Crystal, Symmetry, expt., Theory, Remark, Enthalpy of formation [eV atom⁻¹]
LiAlPb2O6, Pmm2, -, GGA-PBEsol, doubtful: it includes the strain energy of another functional's geometry, -1.33
intermetallic NiFe, "R-3m, rhombohedral", -, GGA-PBEsol, -, 0.01
potassium strontium aluminum germanide (KSrAl7Ge), "P4mm, tetragonal", -, GGA-PBE, -, -0.13
KCrS2 (potassium chromium disulfide), "R-3m, rhombohedral", -, GGA-PBE, -, -0.94
Na2Ni2Ge2O7, "Ama2, orthorhombic", -, PBE+U, -, -1.83
Si5C3Ge2, "R3m, rhombohedral", -, MACE-MPA-0 (machine-learned potential), -, 0.38
intermetallic TiNbMo4, "P2/m, monoclinic", -, LAK, doubtful: it includes the strain energy of another functional's geometry, -0.07
intermetallic Ta3Mo5, "Pmmm, orthorhombic", -, PET-MAD-S 1.6 (machine-learned potential), -, -0.11
intermetallic TaNbMnNi5, "P2_1/m, monoclinic", -, GGA-PBE, -, -0.23
Ga4PAsSb2, "Cm, monoclinic", -, PET-OMAD-S (machine-learned potential), -, -0.21
TiTaGe2Si2, "C2, monoclinic", -, MACE-MPA-0 (machine-learned potential), -, -0.40
silver mercury gallium sulfide (AgHg2GaS4), "Pmn2_1, orthorhombic", -, GGA-PBEsol, -, -0.37
YAlSe3, R-3c, -, SevenNet-l3i5 (machine-learned potential), -, -1.16
W3VS7Se, "P3m1, trigonal", -, MACE-MPA-0 (machine-learned potential), doubtful: it includes the strain energy of another functional's geometry, -0.78
B2NAs, P3m1, -, r²SCAN, -, 0.10
Hf5CO4, "R-3m, rhombohedral", -, GGA-PBEsol, -, -2.06
nickel tin phosphide (NiSn3P4), "I-42m, tetragonal", -, GGA-PBEsol, -, -0.11
LaYAl2O6, R32, -, GGA-PBE, doubtful: it includes the strain energy of another functional's geometry, -3.23
TaTi3Si3Ge, Pm, -, GGA-PBE, -, -0.64
lanthanum iron sulfide (LaFeS3), "Pm-3m, cubic", -, SevenNet-0 (machine-learned potential), -, -1.16
tungsten tin sulfide (WSnS4), "Imma, orthorhombic", -, PET-OMat-S (machine-learned potential), -, -0.43
intermetallic Ti2TaCo6Al3, "Pmm2, orthorhombic", -, DFT-LDA, doubtful: it includes the strain energy of another functional's geometry, -0.42
anti-Ruddlesden-Popper Sr4Sb2O, "I4/mmm, tetragonal", -, PBE+D3(BJ), doubtful: it includes the strain energy of another functional's geometry, -1.74
indium gallium aluminum antimonide (InGa3Al2Sb6), "Cm, monoclinic", -, WC, doubtful: it includes the strain energy of another functional's geometry, -0.10
intermetallic NiCu7In4, "P-3m1, trigonal", -, DFT-LDA, doubtful: it includes the strain energy of another functional's geometry, 0.06
KYCrO4, Pbcm, -, PBE+U, -, -2.72
SrH2 (strontium hydride), "Fm-3m, cubic", SrH2 (Pnma): formation enthalpy = -180.3 kJ/mol (298 K), GGA-PBEsol, -, -0.55
BaSrHf2Pt4Bi4, R3m, -, PET-OMat-S (machine-learned potential), -, -0.70
CoPt2Cu, P2/m, -, GGA-PBEsol, -, -0.02
MnNbO4, Cmmm, -, DFT-LDA, not the ground state; doubtful, -2.70
ordered RbBr0.75Cl0.25, "Im-3m, cubic", -, DFT-LDA, doubtful: it includes the strain energy of another functional's geometry, -2.00
nickel zinc silicide (Ni10Zn3Si3), "Amm2, orthorhombic", -, MACE-MPA-0 (machine-learned potential), -, -0.37